First-principles data

skutterudite IrP3, S_P center / r²SCAN with HSE06 band edges / unpaired electrons (charge 0): 1 / unpaired electrons (charge -1): 0.00
Rb2SrThS4 (space group P2/m, monoclinic), Sr_Th center / r²SCAN+rVV10 with HSE06 band edges (remark: further charges may be stable) / unpaired electrons (charge 0): 0.00 / unpaired electrons (charge -1): 1 / unpaired electrons (charge -2): 0.00